Calculated properties

According to r2SCAN ΔSCF on r2SCAN+rVV10 geometries, a Cl atom (in Cl2Si; bonded to Si, and to Hf of the surface) of the adsorbed product of the step SiCl3* → SiCl2* + Cl* (earlier: Si2Cl6 dissociates at its bond to SiCl3; SiCl3 = trichlorosilyl) on bare monoclinic HfO2(-111) (coverage 0.76 per nm²) (remark: its lab check passed, but had no case like this; the product may have lower forms) has a binding energy E_b of the chlorine 2p3/2 level with respect to the vacuum level of the surface without adsorbates (calibrated to one measured line) of 205.46 eV. According to r2SCAN ΔSCF on r2SCAN+rVV10 geometries, a Cl atom (bonded to Si of the surface) of reacted SiCl4 (split into Cl3Si (on Ge) and Cl (on Si)) on clean p(2×2)-reconstructed Si0.5Ge0.5(100) surface with asymmetric dimers (0.82 nm⁻² coverage) (remark: its lab check passed, but had no case like this; one random arrangement of the alloy; other products may be lower) has a binding energy E_b of the chlorine 2p3/2 level with respect to the vacuum level of the surface without adsorbates (calibrated to one measured line) of 203.88 eV. At the RPBE ΔSCF on r2SCAN+rVV10 geometries level, a Cl atom (bonded to W, and to Ir of the surface; Cl-W 2.55 Å, Cl-surface Ir 2.40 Å; one of 2 alike) of intact adsorbed WCl5 on bare Ir(111) (coverage 0.98 per nm²) (remark: its lab check passed, but had no case like this) shows a binding energy of the Cl 2p3/2 photoemission line (zero at the Fermi level, calibrated using one measured line) of 198.24 eV. According to PBEsol ΔSCF on r2SCAN+rVV10 geometries, a Cl atom (bonded to Zr; one of 4 alike) of intact adsorbed ZrCl4 on β-Si3N4(0001) slab with 6.0 F and 6.0 NH per nm² on its surface (0.67 nm⁻² coverage) (remark: its lab check passed, but had no case like this) has a binding energy E_b of the chlorine 2p3/2 level with respect to the vacuum level of the surface without adsorbates (calibrated to one measured line) of 204.61 eV. According to r2SCAN ΔSCF on r2SCAN+rVV10 geometries, a Cl atom (bonded to 3 Co of the surface; one of 4 alike) of reacted SnCl4 (split into Sn (on Co) and 4 × Cl (on Co)) on bare Co(0001) (coverage 1.19 per nm²) (remark: its lab check passed, but had no case like this; other products may be lower) has a binding energy of the Cl 2p3/2 photoemission line (zero at the Fermi level, calibrated using one measured line) of 198.66 eV. According to r2SCAN ΔSCF on r2SCAN+rVV10 geometries, a Cl atom (in Cl2Nb; bonded to Nb, and to Mo of the surface; one of 2 alike) of reacted NbCl5 (split into Cl2Nb (on Mo) and 3 × Cl (on Mo)) on clean Mo(110) surface (0.89 nm⁻² coverage) (remark: its lab check passed, but had no case like this; other products may be lower) has a binding energy of the Cl 2p3/2 photoemission line (zero at the Fermi level, calibrated using one measured line) of 199.01 eV. At the r2SCAN ΔSCF on r2SCAN+rVV10 geometries level, a Cl atom (in Cl3Ta; bonded to Ta; accepting an H bond from O; one of 2 alike) of the adsorbed product of the step O-H* + O-TaCl4* → (O)2TaCl3* + HCl (earlier: TaCl5 binds at O-H and loses Cl as HCl) on surface-hydroxylated (0001) α-Al2O3 (areal density of bridging OH = 15.3 nm⁻²) (0.73 nm⁻² coverage) (remark: its lab check passed, but had no case like this; the product may have lower forms) shows a binding energy E_b of the chlorine 2p3/2 level with respect to the vacuum level of the surface without adsorbates (calibrated to one measured line) of 202.59 eV. At the HSE06 ΔSCF on r2SCAN+rVV10 geometries level, a Cl atom (in Cl3Si; bonded to Si; one of 2 alike) of the adsorbed product of the step SiCl3* → SiCl2* + Cl* (earlier: Si2Cl6 dissociates at its bond to SiCl3; SiCl3 = trichlorosilyl) on bare wurtzite ZnO(10-10) (coverage 0.75 per nm²) (remark: its lab check passed, but had no case like this; the product may have lower forms) shows a binding energy E_b of the chlorine 2p3/2 level with respect to the vacuum level of the surface without adsorbates (calibrated to one measured line) of 204.29 eV. At the HSE06 ΔSCF on r2SCAN+rVV10 geometries level, a Cl atom (bonded to Si; Cl-Si 2.11 Å; one of 3 alike) of intact adsorbed SiCl4 on Si(100)-(2×1), with one NH2 and one H on each dimer, and every NH2 on the same side of the row (coverage 0.85 per nm²) (remark: its lab check passed, but had no case like this) shows a binding energy E_b of the chlorine 2p3/2 level with respect to the vacuum level of the surface without adsorbates (calibrated to one measured line) of 203.64 eV. At the PBEsol ΔSCF on r2SCAN+rVV10 geometries level, a Cl atom (bonded to 3 Pt of the surface) of the adsorbed product of the step SiH2Cl2 → SiH2Cl* + Cl* on clean Pt(111) surface (0.94 nm⁻² coverage) (remark: its lab check passed, but had no case like this; the program warned about the relaxation's electronic state; the product may have lower forms) shows a binding energy of the Cl 2p3/2 photoemission line (zero at the Fermi level, calibrated using one measured line) of 198.56 eV. According to PBEsol ΔSCF on r2SCAN+rVV10 geometries, a Cl atom (bonded to Ta, and to Al of the surface; Cl-Ta 2.46 Å, Cl-surface Al 2.59 Å) of intact adsorbed TaCl5 on clean Al(111) surface (0.91 nm⁻² coverage) (remark: its lab check passed, but had no case like this) has a binding energy of the Cl 2p3/2 photoemission line (zero at the Fermi level, calibrated using one measured line) of 198.49 eV. According to PBEsol ΔSCF on r2SCAN+rVV10 geometries, a Cl atom (in Cl3Si; bonded to Si; Cl-Si 2.02 Å; one of 2 alike) of the adsorbed product of the step Si2Cl6 → SiCl3* + SiCl3* (SiCl3 = trichlorosilyl) on bare (10-10) face of AlN (1.08 nm⁻² coverage) (remark: its lab check passed, but had no case like this; the product may have lower forms) has a binding energy E_b of the chlorine 2p3/2 level with respect to the vacuum level of the surface without adsorbates (calibrated to one measured line) of 205.10 eV. According to RPBE ΔSCF on r2SCAN+rVV10 geometries, a Cl atom (bonded to Al, and to W of the surface) of intact adsorbed AlMe2Cl on clean W(110) surface (0.88 nm⁻² coverage) (remark: its lab check passed, but had no case like this; at best metastable, as a reacted form is lower) has a binding energy of the Cl 2p3/2 photoemission line (zero at the Fermi level, calibrated using one measured line) of 198.98 eV. At the r2SCAN ΔSCF on r2SCAN+rVV10 geometries level, a Cl atom (in Cl2Si; bonded to Si; accepting an H bond from O; one of 2 alike) of the adsorbed product of the step O-H* + O-SiCl3* → (O)2SiCl2* + HCl (earlier: SiCl4 binds at O-H and loses Cl as HCl) on α-cristobalite SiO2(101) slab with single (Q3) silanols at a coverage of 4.9 nm⁻² (0.61 nm⁻² coverage) (remark: its lab check passed, but had no case like this; the product may have lower forms) shows a binding energy E_b of the chlorine 2p3/2 level with respect to the vacuum level of the surface without adsorbates (calibrated to one measured line) of 206.45 eV. At the r2SCAN ΔSCF on r2SCAN+rVV10 geometries level, a Cl atom (bonded to Al, and to Ge of the surface) of intact adsorbed AlMe2Cl on adsorbate-free Ge(100) with buckled Ge-Ge dimers in a p(2×2) arrangement (0.78 nm⁻² coverage) (remark: its lab check passed, but had no case like this; at best metastable, as a reacted form is lower) shows a binding energy E_b of the chlorine 2p3/2 level with respect to the vacuum level of the surface without adsorbates (calibrated to one measured line) of 203.83 eV. According to RPBE ΔSCF on r2SCAN+rVV10 geometries, a Cl atom (in Cl3Si; bonded to Si, and to Ru of the surface; one of 2 alike) of the adsorbed product of the step SiCl4 → SiCl3* + Cl* on clean Ru(0001) surface (0.99 nm⁻² coverage) (remark: its lab check passed, but had no case like this; the product may have lower forms) has a binding energy of the Cl 2p3/2 photoemission line (zero at the Fermi level, calibrated using one measured line) of 199.18 eV.